First-principles data

tin selenide Sn3Se4 in R-3m, No. 166 / r2SCAN+rVV10 / plasma frequency: 2.47 eV / rms Fermi velocity: 4.21 ×10⁵ m/s / resistivity times mean free path: 37.4 ×10⁻¹⁶ Ω m² / lowest plasma frequency: 1.71 eV / highest plasma frequency: 2.77 eV / resistivity times mean free path along best axis: 30.3 ×10⁻¹⁶ Ω m²